Calculated properties

With HSE06 on r²SCAN geometries, we obtain for a Zn atom (bonded to 4 O; 3.67 Å from the defect) at interstitial H (charge +1; as a hydroxyl; nearest metals Zn at 2.3 Å, Zn at 2.4 Å, Ga at 2.8 Å, Zn at 3.1 Å and Ga at 3.2 Å) in amorphous 1:1:2 indium-gallium-zinc oxide (remark: such values missed their lab check; a learned potential made the glass) a C_Q (e²qQ/h) of ⁶⁷Zn of 30.5 MHz. With HSE06 hybrid DFT, we obtain for near-interface V_O, monoclinic ZrO2(001) on amorphous SiO2 (d = 0.8 Å from interface 2 into the monoclinic ZrO2 layer, site with 2 Zr nearest neighbours) (remark: one site in one model; this method missed its lab check) a vertical trap level, charge +2 to +1, above the monoclinic ZrO2 valence band edge of 4.79 eV, an E_relax after vertical transition (+2 → +1) of 1.00 eV, a vertical trap level, charge +1 to +2, above the monoclinic ZrO2 valence band edge of 2.53 eV, an E_relax after vertical transition (+1 → +2) of 1.25 eV and a mass-weighted structural difference between the equilibrium geometries in charge states +2 and +1 of 3.6 amu^½ Å. Calculations on gaseous OsF (name: osmium monofluoride) with binary-encounter-Bethe (BEB) theory on G0W0 levels//ωB97X-D3(BJ) (remark: not checked against measurements) yield a total electron-impact ionization cross section at 70 eV of 8.10 Å², a total electron-impact ionization cross section at 100 eV of 7.91 Å², a total electron-impact ionization cross section at 200 eV of 6.45 Å², a total electron-impact ionization cross section at 500 eV of 3.92 Å² and a total electron-impact ionization cross section at 1000 eV of 2.41 Å². With ωB97M-V/SMD//B3LYP-D4, we obtain for OH⁻-mediated Si–Ge bond breaking with N(CH3)4⁺ participation in the SiGe model compound SiH(GeH3)(OH)-GeH3 in water (3 extra explicit H2O, [preassociated etchant] = 1 M, associative mechanism) (remark: this method missed its lab check; ωB97M-V's barriers for Ge and SiGe are far above those from measured etch rates) a gas-phase electronic energy term in the Gibbs free energy barrier ΔG‡ at 25 °C of -5.3 kJ mol⁻¹, an implicit solvation contribution to the free energy barrier at 25 °C of 59.4 kJ mol⁻¹, a zero-point energy contribution to the Gibbs free energy of activation at 25 °C of -2.3 kJ mol⁻¹, a thermal enthalpy correction to ΔG‡ (excluding ZPE) at 25 °C of -5.4 kJ mol⁻¹ and a −TΔ‡S (25 °C) of 13.0 kJ mol⁻¹. Calculations on an O atom (neighbours Zn at 2.00 Å (which has 4 O), Zn at 2.01 Å (4 O), In at 2.15 Å (6 O), Zn at 2.20 Å (5 O)) in amorphous In-Zn oxide (In:Zn = 2:1) (defect-free, quenched sample 2, 1 eV broadening, energy scale calibrated to ZnO's measured peak) with r²SCAN with half a core hole (remark: not checked against measurements; a learned potential made the glass) yield an O K-edge XANES peak height (absolute cross section, peak 1 of 4) of 1.18 Mb, a cross section at the 2nd of 4 maxima in the O K-edge NEXAFS of 0.97 Mb, an absolute height of the 3rd of 4 oxygen K-edge absorption peaks of 0.68 Mb and an oxygen K-edge X-ray absorption cross section at peak 4 of 4 of 0.45 Mb. With r2SCAN meta-GGA, we obtain for a B vacancy defect (Vac(B)) in c-BN (N↑ − N↓ equivalent to 3 μB at q = 0 and 2 μB at q = -1) (remark: such barriers missed their lab check, and real ones can be far lower) a classical hole trapping barrier from configuration-coordinate potential energy curves, defect charge -1 before capture of 1.11 eV and a Marcus barrier height for hole trapping at the defect with charge -1 of 1.02 eV. Calculations on the gas-phase dissociative electron attachment e⁻ + BMe2(hfac) → BMe2⁻ + hfac (hfac: hexafluoroacetylacetonato) with B2GP-PLYP-D3(BJ)//ωB97X-D3(BJ) (remark: not checked against measurements) yield a thermochemical threshold at 0 K of 5.76 eV. With optB88-vdW//rev-vdW-DF2, we obtain for decomposition of adsorbed CHCCHCH(O)CC to adsorbed CHCCHCHO and adsorbed C2 on the Rh(100) surface (remark: the same calculation in rev-vdW-DF2 missed its lab check; the saddle has no imaginary mode on a rigid slab) a barrier height from the adsorbed reactant to the transition state of 0.89 eV. With r2SCAN meta-GGA, we obtain for non-polar orthorhombic (Pbcn) Hf0.5Zr0.5O2 with Ge on 3.12% of the cation sites and Ti on 3.12% of the cation sites (stress-free, one quasi-random Hf15Zr15GeTiO64 cell) (remark: not checked against measurements) a smallest of the three pseudocubic lattice parameters of 4.924 Å, a length of the middle pseudocubic axis of 5.196 Å and a longest edge of the pseudocubic cell of 5.695 Å. With r2SCAN meta-GGA, we obtain for an O atom (bonded to 2 Ga and 1 Zn at 1.87 to 1.92 Å) in amorphous 1:4:1 indium-gallium-zinc oxide (pristine structure from quench run 6) (remark: such values missed their lab check; a learned potential made the glass) a ¹⁷O NMR quadrupolar coupling parameter C_Q of 6.36 MHz and a quadrupolar asymmetry parameter ηQ of 0.46. Calculations on F⁻-induced Si–Ge bond scission in the SiGe model cluster Si(OH)3-Ge(SiH3)3 in water (3 added explicit waters, c(etchant) = 1 mol/L, along the associative path) with ωB97M-V/SMD//B3LYP-D4 (remark: this method missed its lab check) yield an electronic energy of the reactant complex relative to the isolated reactants of -61.0 kJ mol⁻¹, an electronic energy of the first transition state (Si-F bond formation) relative to the separated reactants of -45.3 kJ mol⁻¹, an electronic energy of the first intermediate (adduct) relative to the separated reactants of -63.7 kJ mol⁻¹, a ΔE(TS2, Si–Ge cleavage) relative to separated reactants of -59.9 kJ mol⁻¹, an Eel(INT2, bond cleaved, new group on the center) − Eel(separated reactants) of -101.5 kJ mol⁻¹ and a TS3 electronic energy (H transfer, vs. free reactants) of -62.3 kJ mol⁻¹. Calculations on the first intermediate formed when HF2⁻ cleaves the Si-N bond of Si(NH2)2(OH)-NHSiH3 (a silicon nitride model cluster) in water (6 further explicit waters, etchant at 1 mol/L, associative path; at this point: adduct) with ωB97M-V/SMD//B3LYP-D4 yield a bond order (Wiberg) of the Si–N linkage to the departing fragment of 0.75, an IAO charge on the central Si atom of 1.80 e, an IAO partial charge of the leaving nitrogen atom of -1.18 e and a Si-F Wiberg bond order (new bond) of 0.47. Calculations on the vacancy–F complex (Vac(Ga)–F(O)) in β-Ga2O3 (Ga site: 4-fold O coordination, mean distance 1.84 Å, O site: 3-fold Ga coordination, mean distance 1.91 Å, net moment 2 μB (q = 0) and 1 μB (q = -1)) with HSE06 hybrid DFT yield a trap level Et − Ev (0/1-) of 1.20 eV and a trap depth Ec − Et (0/1-) of 3.01 eV. Calculations on TiCl4 + CH3C(O)OH → Ti(CH3C(O)O)Cl3 + HCl (protonolysis, gas phase) with CCSD(T)//ωB97X-D3(BJ) (remark: the same calculation in ωB97M-V missed its lab check on transition metals' reaction enthalpies) yield an enthalpy change of the reaction at 298 K of 1.4 kJ mol⁻¹. With r2SCAN meta-GGA, we obtain for a pair made of the vanadium interstitial and a substitutional Au atom in Si (ground-state configuration in each charge state) (remark: the spin is unsure) a P_min (q = 0), lowest principal value of the elastic dipole tensor Pij (P > 0 for expansion) of 4.4 eV, an intermediate eigenvalue of the elastic dipole tensor in charge state 0 (positive for lattice expansion) of 4.4 eV and a highest principal component of the elastic dipole tensor, P_max (charge state 0, positive for expansion of the host) of 7.1 eV. Calculations on a Ta dopant on a Si site (Ta(Si)) in 4H-SiC (4H polytype, charge -1, spin 1, on the quasi-cubic site of Si, about C3v symmetry, nucleus: C with 4 Si at 1.88 Å, 4.22 Å from the atom with the most spin, mean of 6 alike) with DD-PBE0 on HSE06 geometries yield a ¹³C isotropic hyperfine parameter a_iso of 8.45 MHz, an axial component b of the carbon-13 hyperfine tensor (A∥ = a + 2b) of 0.48 MHz and a site spin magnetisation (Voronoi-cell integration) of 0.012 electrons.